Computed values

- CsHgF (P4/nmm, #129): HSE06 (remark: doubtful: it relaxed to a cell whose proportions differ from the given one's by over 8%) E_f -1.75 eV atom⁻¹
- Sc₂HfN (Immm, #71): r2SCAN E_f -1.02 eV atom⁻¹
- ScInGaAl (Pmmm, #47): PET-MAD-S 1.6 (machine-learned potential) E_f -0.43 eV atom⁻¹
- Pb₃SiO₈ (R-3, #148): HSE06 (remark: doubtful: it includes the strain energy of another functional's geometry) E_f -1.07 eV atom⁻¹